Task: estimate the HSE06 result for Zn$_2$MgS$_3$ (Imm2).
Answer: calculated E$_{gap}$ 3.74 eV

Q: What does r2SCAN+rVV10 give for Ti3SeS5 (Pmn21)?
A: The calculated E$_{gap}$ is 0.16 eV.